Calculated properties

* monoclinic HfO₂ (No. 14), Ta-S pair (Ta_{Hf}–S_{O}), charge 0, spin 1/2, on the O site with 3 Hf at a mean 2.08 Å, about C1 symmetry, nucleus: O with 2 Hf at 2.06 to 2.08 Å and 1 Ta at 2.10 Å, 2.1 Å from the atom with the most spin: r2SCAN on HSE06 geometries (remark: in a test radical the isotropic part was over 25% off the all-electron value) isotropic ¹⁷O hyperfine coupling a -2.13 MHz, axial ¹⁷O hyperfine coupling b (A∥ = a + 2b) -4.05 MHz
* monoclinic ZrO₂ (No. 14), N-Cl pair (N_{O}–Cl_{O}), charge +3, spin 1/2, on the O site with 3 Zr at a mean 2.09 Å and the O site with 3 Zr at a mean 2.09 Å, about C1 symmetry, nucleus: O with 3 Zr at 2.07 to 2.14 Å, 2.7 Å from the atom with the most spin: r2SCAN on HSE06 geometries (remark: in a test radical the isotropic part was over 25% off the all-electron value) isotropic ¹⁷O hyperfine coupling a -10.9 MHz, axial ¹⁷O hyperfine coupling b (A∥ = a + 2b) -5.58 MHz